DFT results

Within DFT (r2SCAN), Ta5W2 [R-3m] is found to have a density of 17.41 g/cm³, a decomposition energy ΔE_d (compound minus competing phases) of 5 meV per atom, a cohesive energy per atom of 8.02 eV atom⁻¹ and a density of states at the Fermi level of 0.94 per eV per atom. In experiments on AgSbTe2 (Fm-3m), the density is 7.12 g/cm³ (X-ray density). Within DFT (r2SCAN), AgSbTe2 [R-3m] is found to have a density of 7.09 g/cm³, a decomposition energy ΔE_d (compound minus competing phases) of 22 meV per atom, a cohesive energy per atom of 2.58 eV atom⁻¹ and a density of states at the Fermi level of 0.22 per eV per atom. hexagonal TbNi6Ge4 [P-6m2, hexagonal] was studied in DFT (r2SCAN), where its density equals 8.99 g/cm³, its decomposition energy ΔE_d (compound minus competing phases) equals 7 meV per atom and its density of states at the Fermi level equals 0.58 per eV per atom. Within DFT (r2SCAN), orthorhombic Hf8RuTe6 [Pmmn, orthorhombic] is found to have a density of 10.04 g/cm³, a decomposition energy ΔE_d (compound minus competing phases) of 32 meV per atom, a cohesive energy per atom of 5.47 eV atom⁻¹ and a density of states at the Fermi level of 0.45 per eV per atom. In experiments on Bi2Te3O8(TeO3) (chekhovichite, P21), the density is 6.88 g/cm³ (measured specific gravity). monoclinic Bi2Te3O8(TeO3) [P21/c, monoclinic] was studied in r2SCAN+rVV10, where its density equals 7.13 g/cm³, its decomposition energy ΔE_d (compound minus competing phases) equals -7 meV per atom and its cohesive energy per atom equals 3.97 eV atom⁻¹. ScRuSi [P-62m] was studied in DFT (r2SCAN), where its density equals 6.28 g/cm³, its decomposition energy ΔE_d (compound minus competing phases) equals -89 meV per atom, its cohesive energy per atom equals 5.97 eV atom⁻¹ and its density of states at the Fermi level equals 0.21 per eV per atom. LaCo2Ga9 [P6/mmm] was studied in DFT (r2SCAN), where its density equals 7.27 g/cm³, its decomposition energy ΔE_d (compound minus competing phases) equals 43 meV per atom, its cohesive energy per atom equals 3.55 eV atom⁻¹ and its density of states at the Fermi level equals 0.29 per eV per atom. tetragonal Tm5Rh4Ge10 [P4/mbm, tetragonal] was studied in DFT (r2SCAN), where its density equals 9.35 g/cm³, its decomposition energy ΔE_d (compound minus competing phases) equals -7 meV per atom and its density of states at the Fermi level equals 0.34 per eV per atom. hexagonal Co7Ir [P-6m2, hexagonal] was studied in DFT (r2SCAN), where its density equals 11.19 g/cm³, its cohesive energy per atom equals 4.97 eV atom⁻¹ and its density of states at the Fermi level equals 0.76 per eV per atom. Within r2SCAN+U, CrTiNbO6 [P42nm] is found to have a density of 4.97 g/cm³ and a decomposition energy ΔE_d (compound minus competing phases) of 7 meV per atom. Magnéli phase V5O9 was studied in DFT (r2SCAN), where its density equals 4.74 g/cm³, its decomposition energy ΔE_d (compound minus competing phases) equals -1 meV per atom and its cohesive energy per atom equals 6.15 eV atom⁻¹. Experiment gives BeTe (F-43m) a cohesive energy of 661 kJ/mol (heats of formation). Experiment gives BeTe (zincblende, F-43m) a density of 5.09 g/cm³ (calculated (X-ray) density). Within DFT (r2SCAN), BeTe [Fm-3m] is found to have a density of 5.86 g/cm³, a decomposition energy ΔE_d (compound minus competing phases) of 590 meV per atom, a cohesive energy per atom of 2.91 eV atom⁻¹ and a density of states at the Fermi level of 0.29 per eV per atom.